When CrV(P2O7)2 (P1) is calculated with r2SCAN+U+rVV10, the volume per atom is 12.4 A^3/atom.
When a rhombohedral aluminum carbide(0001) slab (No. 166) is calculated with r2SCAN+rVV10, the E_surf is 1.40 J m-2.
When Ca3GaN3 (No. 176) is calculated with r²SCAN, the optical dielectric constant calculated with r2SCAN is 5.83.
When Sc5Se3 (No. 62) is calculated with r2SCAN+rVV10, the modulus of elasticity in shear is 36 GPa and the elastic modulus (E) is 94 GPa.
When a GdFeNi4(100) slab (No. 65) is calculated with r²SCAN, the work function φ is 3.87 eV.
When an O_i center in Hf3Zr2N4 (No. 12) is calculated with r²SCAN, the binding energy of an extra oxygen atom to the host lattice is 5.09 eV, the ΔV on adding one O atom is -0.2 Å³ and the ΔM_tot of the cell on adding one O atom is 0.00 Bohr magnetons.
We ran r²SCAN on Li2Sc3Pt3 (No. 193) and found that its volume per atom is 17.8 A^3/atom.
When BaHg12Cd11O24 (C2/m) is calculated with r²SCAN, the volume per atom is 16.6 A^3/atom.